First-principles data

crystal; case; method; remark; E_vac − E_VBM [eV]
CrSnTe3; sheet; LDA; -; 5.16
CdZnCl4; sheet, +3.6% biaxial strain in its plane; PBE; -; 7.97
AgSbBr4; sheet; HSE06; -; 6.79
WSeS; nanosheet, +0.75% uniaxial strain along the shortest lattice vector; LAK; doubtful; 5.39
AsSbSe2Te; sheet; LDA; doubtful; 5.37
Sn3Se5S; nanosheet, ε_biax = +1% in plane; PBEsol; doubtful; 6.14
In2GaSe3; nanosheet; PBE; -; 5.83
HfSSe; nanosheet, ε_biax = +1% in plane; HSE06@PBE; doubtful; 6.22